Computed values

[r²SCAN, with a whole hole] orthorhombic perovskite lanthanum indate, element: O, hole: whole: O K-edge energy at the first inflection point (full core hole) = 531.9 eV, O K-edge first-peak energy with a full core hole = 532.5 eV, absorption cross-section at the first O K-edge peak with a full core hole = 1.139 Mb, O K-edge XAS energy at maximum intensity, E_max (FCH) = 532.5 eV
[r²SCAN, with a whole hole] monazite-type bismuth phosphate, element: O, hole: whole: O K-edge energy at the first inflection point (full core hole) = 533.4 eV, O K-edge first-peak energy with a full core hole = 534.1 eV, absorption cross-section at the first O K-edge peak with a full core hole = 0.964 Mb, O K-edge XAS energy at maximum intensity, E_max (FCH) = 537.0 eV
[r²SCAN, with a whole hole] Si2ON2 in Cmc21, element: O, hole: whole: O K-edge energy at the first inflection point (full core hole) = 536.0 eV, O K-edge first-peak energy with a full core hole = 536.5 eV, absorption cross-section at the first O K-edge peak with a full core hole = 1.668 Mb, O K-edge XAS energy at maximum intensity, E_max (FCH) = 536.5 eV
[r²SCAN, with a whole hole] trigonal Bi2 O6 Sr1 in P-31m, #162, element: O, hole: whole: O K-edge energy at the first inflection point (full core hole) = 529.5 eV, O K-edge first-peak energy with a full core hole = 530.0 eV, absorption cross-section at the first O K-edge peak with a full core hole = 1.047 Mb, O K-edge XAS energy at maximum intensity, E_max (FCH) = 535.3 eV